Simulation summary

| Compound | System | Functional | Remark | Result |
|---|---|---|---|---|
| the aqueous cleavage of the Sn-N bond of Sn(OH)3-NHSn(OH)3 (a cluster model of the oxidised surface of a nitride of Sn) by OH⁻ | 3 further explicit waters, etchant at 1 mol/L, hydrolysis | ωB97M-V/C-PCM//B3LYP-D4 | this method missed its lab check; the metal has fewer neighbors than in many solids, so may react far more easily than its film; the metal may hold too few waters; ωB97M-V's barriers on metals are below measured ones; forms with a further bridge, which can be much lower, were left out | ΔG‡ at 25 °C (maximum rise in G from the reactants or any prior minimum) 54.2 kJ mol⁻¹; log10 of the reaction rate per bond in 1/s from the Eyring equation at 25 °C with 1 M etchant 3.3 |
| Ga(OH)₂(H₂O)–AsH₂ + H2O (aqueous Ga–As cleavage, GaAs cluster model) | 4 further explicit waters, in pure water, hydrolysis | ωB97M-V/SMD//B3LYP-D4 | this method missed its lab check; the metal has fewer neighbors than in many solids, so may react far more easily than its film; the metal may hold too few waters; ωB97M-V's barriers on metals are below measured ones | ΔG‡ at 25 °C (maximum rise in G from the reactants or any prior minimum) 81.2 kJ mol⁻¹; log10 of the pseudo-first-order Eyring rate constant per bond in s⁻¹ at 25 °C in pure water -1.4 |
| Sc–O bond cleavage in Sc(OH)F(H₂O)-OSc(OH)₂(H₂O) (a cluster model of Sc₂O₃) by HCl in aqueous solution | 3 further explicit waters, etchant at 1 mol/L, its parts already together, an alternative to the lowest path found, a path on which the metal first binds the new group | PBE0-D3(BJ)/SMD//B3LYP-D4 | this method missed its lab check; the vibrations don't confirm a saddle; the metal has fewer neighbors than in many solids, so may react far more easily than its film; the metal may hold too few waters; ωB97M-V's barriers on metals are below measured ones; forms with a further bridge, which can be much lower, were left out | ΔG‡ at 25 °C (maximum rise in G from the reactants or any prior minimum) 55.8 kJ mol⁻¹ |
| NH₄⁺-assisted Si–O cleavage by aqueous HF₂⁻ in the Si(OSiH₃)(OH)₂-OSiH₃ model of SiO₂ | 3 further explicit waters, etchant at 1 mol/L, its parts already together, associative path | r²SCAN-D4/SMD//B3LYP-D4 | this method missed its lab check | ΔG‡ at 25 °C (maximum rise in G from the reactants or any prior minimum) 49.0 kJ mol⁻¹; log10 of the Eyring rate constant per bond (s⁻¹) at 25 °C and 1 M preassociated etchant 4.2 |
| reaction Si(SiH₃)₂(OH)-SiH₃ + F⁻ (Si-Si cleavage, aqueous, Si cluster model) | 1 further explicit water, etchant at 1 mol/L, associative path | DLPNO-CCSD(T)/CBS//B3LYP-D4 plus ωB97M-V/SMD solvation | this method missed its lab check; B3LYP-D4 and ωB97M-V disagree, so the saddle may be misplaced; with so few waters the separated reactants lie too high, so the etchant seems too reactive | ΔG‡ at 25 °C (maximum rise in G from the reactants or any prior minimum) 39.6 kJ mol⁻¹; log10 of the reaction rate per bond in 1/s from the Eyring equation at 25 °C with 1 M etchant 5.9 |
| aq. HO₂⁻ oxidation of Ge(SiH₃)(OH)₂-SiH₃ (Ge-Si bond, cluster model for SiGe) | 3 further explicit waters, etchant at 1 mol/L, multistep oxidation | LC-ωPBE-D3(BJ)/SMD//B3LYP-D4 | this method missed its lab check; another path, with a much lower barrier, may be taken instead; ωB97M-V's barriers for Ge and SiGe are far above those from measured etch rates | ΔG‡ at 25 °C (maximum rise in G from the reactants or any prior minimum) 63.2 kJ mol⁻¹; log10 of the reaction rate per bond in 1/s from the Eyring equation at 25 °C with 1 M etchant 1.7 |
| aqueous cleavage of the Ga-O bond of Ga(OH)2(H2O)-OZn(OH)(H2O)2 (a cluster model of an oxide of In, Ga, Zn or Sn, such as IGZO or ITO) by water | 3 further explicit waters, in pure water, hydrolysis | ωB97M-V/SMD//B3LYP-D4 | this method missed its lab check; the metal has fewer neighbors than in many solids, so may react far more easily than its film; the metal may hold too few waters; ωB97M-V's barriers on metals are below measured ones; forms with a further bridge, which can be much lower, were left out | ΔG‡ at 25 °C (maximum rise in G from the reactants or any prior minimum) 46.1 kJ mol⁻¹; log10 of the pseudo-first-order Eyring rate constant per bond in s⁻¹ at 25 °C in pure water 4.7 |
| cleavage of the B–O bond in the [BF₂(OH)-OH]⁻ anion by aqueous HF | 3 further explicit waters, etchant at 1 mol/L, an alternative to the lowest path found, direct path with no adduct | r²SCAN-D4/SMD//B3LYP-D4 | this method missed its lab check | ΔG‡ at 25 °C (maximum rise in G from the reactants or any prior minimum) 63.3 kJ mol⁻¹ |
| aqueous cleavage of the Si-O bond of Si(OSiH3)2(SiH3)-OSiH3 (a cluster model of silicon's native oxide) by HF | 3 further explicit waters, etchant at 1 mol/L, associative path | ωB97M-V/SMD//B3LYP-D4 | this method missed its lab check | ΔG‡ at 25 °C (maximum rise in G from the reactants or any prior minimum) 57.9 kJ mol⁻¹; log10 of the reaction rate per bond in 1/s from the Eyring equation at 25 °C with 1 M etchant 2.7; log_10 of the second-order transition-state theory rate constant per bond in M⁻¹ s⁻¹ (25 °C, dilute limit) 2.7 |
| the aqueous cleavage of the Ge-H bond of GeH(GeH3)2-H (a cluster model of germanium) by F⁻ | 3 further explicit waters, etchant at 1 mol/L, direct path with no adduct | PBE0-D3(BJ)/SMD//B3LYP-D4 | this method missed its lab check; ωB97M-V's barriers for Ge and SiGe are far above those from measured etch rates | ΔG‡ at 25 °C (maximum rise in G from the reactants or any prior minimum) 166.8 kJ mol⁻¹; log10 of the reaction rate per bond in 1/s from the Eyring equation at 25 °C with 1 M etchant -16.4 |
| the aqueous cleavage of the Si-N bond of Si(NH2)2F-NHSiH3 (a cluster model of silicon nitride) by HF with H3O⁺ | 3 further explicit waters, etchant at 1 mol/L, its parts already together, an alternative to the lowest path found, associative path | PBE0-D3(BJ)/SMD//B3LYP-D4 | this method missed its lab check; ωB97M-V's Si-N barriers are far below those from measured etch rates | ΔG‡ at 25 °C (maximum rise in G from the reactants or any prior minimum) 30.0 kJ mol⁻¹ |
| the aqueous cleavage of the Ge-H bond of Ge(SiH3)2(OH)-H (a cluster model of SiGe) by HF | 3 further explicit waters, etchant at 1 mol/L, associative path | LC-ωPBE-D3(BJ)/SMD//B3LYP-D4 | this method missed its lab check; ωB97M-V's barriers for Ge and SiGe are far above those from measured etch rates | ΔG‡ at 25 °C (maximum rise in G from the reactants or any prior minimum) 128.4 kJ mol⁻¹; log10 of the reaction rate per bond in 1/s from the Eyring equation at 25 °C with 1 M etchant -9.7 |
| the aqueous cleavage of the Si-H bond of Si(SiH3)(CH3)(OH)-H (a cluster model of silicon with carbon) by water | 3 further explicit waters, in pure water, an alternative to the lowest path found, associative path | r²SCAN-D4/SMD//B3LYP-D4 | this method missed its lab check | ΔG‡ at 25 °C (maximum rise in G from the reactants or any prior minimum) 103.2 kJ mol⁻¹ |
| the aqueous cleavage of the Si-F bond of Si(SiH3)3-F (a cluster model of silicon after a halogen's etch) by HO2⁻ (keeping its O-O bond) | 3 further explicit waters, etchant at 1 mol/L, an alternative to the lowest path found, associative path | PBE0-D3(BJ)/SMD//B3LYP-D4 | this method missed its lab check; rough, as a constrained structure stands in for a saddle | ΔG‡ at 25 °C (maximum rise in G from the reactants or any prior minimum) 41.5 kJ mol⁻¹ |
| the aqueous cleavage of the Si-F bond of Si(SiH3)3-F (a cluster model of silicon after a halogen's etch) by water (helped by F⁻) | 3 further explicit waters, etchant at 1 mol/L, an alternative to the lowest path found, direct path with no adduct | PBE0-D3(BJ)/SMD//B3LYP-D4 | this method missed its lab check | ΔG‡ at 25 °C (maximum rise in G from the reactants or any prior minimum) 59.0 kJ mol⁻¹ |
| aqueous cleavage of the Si-C bond of Si(OH)3-CH2OH (a cluster model of a low-k film, as made or after a plasma) by HF2⁻ | 3 further explicit waters, etchant at 1 mol/L, associative path | ωB97M-V/SMD//B3LYP-D4 | this method missed its lab check; B3LYP-D4 and ωB97M-V disagree, so the saddle may be misplaced | ΔG‡ at 25 °C (maximum rise in G from the reactants or any prior minimum) 134.0 kJ mol⁻¹; log10 of the reaction rate per bond in 1/s from the Eyring equation at 25 °C with 1 M etchant -10.7; log_10 of the second-order transition-state theory rate constant per bond in M⁻¹ s⁻¹ (25 °C, dilute limit) -10.7 |
| aqueous cleavage of the B-O bond of [B(OH)F2-OSiH3]⁻ (a cluster model of borosilicate glass) by HF | 3 further explicit waters, etchant at 1 mol/L, dissociative path | r²SCAN-D4/SMD//B3LYP-D4 | this method missed its lab check; rough, as its top isn't a saddle | ΔG‡ at 25 °C (maximum rise in G from the reactants or any prior minimum) 65.1 kJ mol⁻¹; log10 of the reaction rate per bond in 1/s from the Eyring equation at 25 °C with 1 M etchant 1.4 |
| aqueous-phase scission of the gallium–oxygen bond in Ga(OH)₂(H₂O)-OGa(OH)₂(H₂O) (a molecular model for Ga₂O₃) by the H₂PO₄⁻ ion | 3 further explicit waters, etchant at 1 mol/L, a path on which the metal first binds the new group | LC-ωPBE-D3(BJ)/SMD//B3LYP-D4 | this method missed its lab check; the metal has fewer neighbors than in many solids, so may react far more easily than its film; the metal may hold too few waters; ωB97M-V's barriers on metals are below measured ones; forms with a further bridge, which can be much lower, were left out | ΔG‡ at 25 °C (maximum rise in G from the reactants or any prior minimum) 27.8 kJ mol⁻¹; log10 of the reaction rate per bond in 1/s from the Eyring equation at 25 °C with 1 M etchant 7.9 |
| aqueous-phase scission by HF of the In–O linkage in the [In(OH)₃–OSi(OH)₃]⁻ cluster representing a silicate of indium | 3 further explicit waters, etchant at 1 mol/L, a path on which the metal first binds the new group | r²SCAN-D4/SMD//B3LYP-D4 | this method missed its lab check; the metal has fewer neighbors than in many solids, so may react far more easily than its film; the metal may hold too few waters; ωB97M-V's barriers on metals are below measured ones; forms with a further bridge, which can be much lower, were left out | ΔG‡ at 25 °C (maximum rise in G from the reactants or any prior minimum) 33.5 kJ mol⁻¹; log10 of the reaction rate per bond in 1/s from the Eyring equation at 25 °C with 1 M etchant 6.9 |
| the aqueous cleavage of the Ge-S bond of Ge(OH)3-SGeH3 (a cluster model of sulfur-passivated germanium) by HCl | 3 further explicit waters, etchant at 1 mol/L, its parts already together, an alternative to the lowest path found, direct path with no adduct | ωB97M-V/SMD//B3LYP-D4 | this method missed its lab check | ΔG‡ at 25 °C (maximum rise in G from the reactants or any prior minimum) 79.3 kJ mol⁻¹ |
| the aqueous cleavage of the Si-F bond of SiH(SiH3)2-F (a cluster model of silicon after a halogen's etch) by acid hydrolysis with H3O⁺ | 3 further explicit waters, etchant at 1 mol/L, an alternative to the lowest path found, direct path with no adduct | LC-ωPBE-D3(BJ)/SMD//B3LYP-D4 | this method missed its lab check; rough, as a constrained structure stands in for a saddle; probably too high, as the hydronium must stay beside the bond | ΔG‡ at 25 °C (maximum rise in G from the reactants or any prior minimum) 94.6 kJ mol⁻¹ |
| the aqueous cleavage of the W-O bond of WO2(OH)-OWO2OH (a cluster model of WO3) by OH⁻ | 2 further explicit waters, etchant at 1 mol/L, hydrolysis | ωB97M-V/C-PCM//B3LYP-D4 | this method missed its lab check; the metal has fewer neighbors than in many solids, so may react far more easily than its film; the metal may hold too few waters; ωB97M-V's barriers on metals are below measured ones; forms with a further bridge, which can be much lower, were left out | ΔG‡ at 25 °C (maximum rise in G from the reactants or any prior minimum) 0.0 kJ mol⁻¹; log10 of the reaction rate per bond in 1/s from the Eyring equation at 25 °C with 1 M etchant 12.8 |
| breaking of the Ga-N bond in [Ga(OH)₃-NH₂]⁻ (a model cluster for GaN under alkaline conditions) by HF in aqueous solution | 3 further explicit waters, etchant at 1 mol/L, a path on which the metal first binds the new group | ωB97M-V/C-PCM//B3LYP-D4 | this method missed its lab check; the metal has fewer neighbors than in many solids, so may react far more easily than its film; the metal may hold too few waters; ωB97M-V's barriers on metals are below measured ones | ΔG‡ at 25 °C (maximum rise in G from the reactants or any prior minimum) 11.4 kJ mol⁻¹; log10 of the reaction rate per bond in 1/s from the Eyring equation at 25 °C with 1 M etchant 10.8 |
| the aqueous cleavage of the Si-H bond of Si(SiH3)F2-H (a cluster model of silicon) by water | 3 further explicit waters, in pure water, an alternative to the lowest path found, associative path | DLPNO-CCSD(T)/CBS//B3LYP-D4 plus ωB97M-V/SMD solvation | this method missed its lab check | ΔG‡ at 25 °C (maximum rise in G from the reactants or any prior minimum) 80.8 kJ mol⁻¹ |